First-principles data

## Fe2PtMn9 in P4/mmm
SevenNet-0 (machine-learned potential) results
volume per atom: 11.3 Å³ per atom